{"compound": "K4NaAl5Te10", "space_group": "P1, triclinic", "method": "HSEsol", "net magnetic moment μ [Bohr magnetons per atom]": 0.00}